pristine Ta(110), Ru atom (in C14H17Ru; bonded to 7 C, and to 3 Ta of the surface) of reacted Ru(EtCp)2 (split into C14H17Ru (on Ta) and H (on Ta)), surface coverage 0.81 nm⁻²; r²SCAN ΔSCF on r²SCAN+rVV10 geometries (remark: its lab check passed, but had no case like this; its calibration, in a metal, may not carry over; other products may be lower; less sure for a transition metal in a compound); core-level Ru 3d5/2 binding energy (from the Fermi level, calibrated to one measured line): 279.65 eV
pristine Ru(0001), surface Ru atom (bonded to 9 Ru, and to O and C of the adsorbate; level with the adsorbate-free surface's top heavy atom; one of 2 alike) beside the adsorbed product of the step W(CO)6 → W(CO)5* + CO*, surface coverage 0.99 nm⁻²; r²SCAN ΔSCF on r²SCAN+rVV10 geometries (remark: its lab check passed, but had no case like this; the product may have lower forms); core-level Ru 3d5/2 binding energy (from the Fermi level, calibrated to one measured line): 279.86 eV; core-level Ru 3d5/2 binding-energy shift (relative to the substrate's own line): -0.14 eV; initial-state part of the Ru 3d5/2 shift (relative to the substrate's own line): -0.10 eV; final-state (screening) part of the Ru 3d5/2 shift (relative to the substrate's own line): -0.04 eV